First-principles data

HSE06 gives Hf₂ZrNbN₄ (P4mm, tetragonal) a volume of 11 Å³/atom.